- NiPdAs (P-62m): r²SCAN formation enthalpy -0.31 eV atom⁻¹
- CsVF3 (Pm-3m): r²SCAN formation enthalpy -3.06 eV atom⁻¹
- Pb2ZrSnO6 (R3m): r2SCANh formation enthalpy -2.15 eV atom⁻¹
- As2O3 (Fdd2): r2SCAN+D4 formation enthalpy -1.27 eV atom⁻¹ [lab value: As2O3 (claudetite, P21/c): formation enthalpy -664 kJ/mol (298.15 K)]
- Na2BeGeO4 (I-4): GGA-PBE formation enthalpy -2.00 eV atom⁻¹
- CaC2 (Pa-3): r²SCAN formation enthalpy -0.08 eV atom⁻¹ [lab value: CaC2 (C11, I4/mmm): formation enthalpy -59.8 kJ/mol (298 K)]
- NaYTe2 (R3m): r²SCAN formation enthalpy -1.55 eV atom⁻¹
- LaVO3 (R-3c): GGA-PBEsol formation enthalpy -3.01 eV atom⁻¹